First-principles data

| crystal | space group | theory | volume [Å³ per atom] |
|---|---|---|---|
| Cd2SSe | P3m1 | PBE+D3(BJ) | 27.3 |